compound & system & method & remark & mean length of the S-Mo bonds to the surface [Å] & mean Bader charge of a molecule's largest adsorbed fragment [e] & change in the cell's dipole moment from the uninhibited surface (positive if its positive end points outward) [e Å] \\
\hline
bare (110) face of molybdenum & inhibitor layer of 1-octanethiol (bound by OctSH → C8H17S* + ½ H2), inhibitor coverage 0.7 nm⁻² (molecules), 1.54 nm² cell & r2SCAN+rVV10 & - & 2.44 & -0.71 & 0.81 \\
model native oxide of Mo: a-MoO$_3$, 4.1 OH nm⁻² & full inhibitor layer of butanethiol (bound by BuSH + OH* → C4H9S* + H2O), inhibitor coverage 4.1 nm⁻² (molecules), 1.46 nm² cell & r2SCAN+rVV10 & one patch of a glass that a learned potential made; the full layer is unfavourable at 200 °C and 100 Pa; this layer may not form & 2.45 & -0.20 & 1.45 \\